Simulation summary

Formula	Symmetry	Theory	Result	experiment
Sn2SeS	Pmc21	r2SCAN and r2SCAN+rVV10	refractive index na (E ∥ a) 3.842; refractive index for polarisation parallel to the b-axis 3.590; refractive index for light polarized along the c axis 3.730	-
Ag2HPO4	P3112	r²SCAN	ordinary index of refraction no (E ⊥ c) 1.868; refractive index for light polarized along the c axis 1.876	Ag2HPO4 (phase not stated): refractive index 1.8036 (at 589 nm, in the basal plane, 298 K), refractive index 1.7983 (at 589 nm, along c, 298 K)
defect chalcopyrite zinc gallium telluride	-	r2SCAN and r2SCAN+rVV10	ordinary index of refraction no (E ⊥ c) 3.004; refractive index for light polarized along the c axis 3.028	-
triclinic ZnIn2Te3S	P1	r2SCAN and r2SCAN+rVV10	refractive index for light polarized at θ = 51° from z and φ = −135° from x 2.743; refractive index for light polarized at θ = 49° from z and φ = 0° from x 2.881; refractive index for light polarized at θ = 66° from z and φ = 113° from x 2.900	-
Sn2IF3	C2221	r²SCAN	refractive index na (E ∥ a) 2.194; refractive index for polarisation parallel to the b-axis 1.989; refractive index for light polarized along the c axis 2.160	-
trigonal AlSiAsS	P3m1	r²SCAN	ordinary index of refraction no (E ⊥ c) 2.836; refractive index for light polarized along the c axis 2.268	-
hexagonal ordered W0.75Mo0.25SeS	P-6m2	r²SCAN	ordinary index of refraction no (E ⊥ c) 3.790; refractive index for light polarized along the c axis 2.446	-
rhombohedral ordered Mg0.5Cd0.5Te	R3m	r2SCAN and r2SCAN+rVV10	ordinary index of refraction no (E ⊥ c) 2.473; refractive index for light polarized along the c axis 2.451	-